| Crystal | Symmetry | Theory | Calculated energy gap [eV] |
|---|---|---|---|
| rhombohedral K2LaTlI6 | R3 | DFT-HSE06 | 3.97 |
| AgCuTlInSe4 | I-4 | DFT-HSE06 | 0.18 |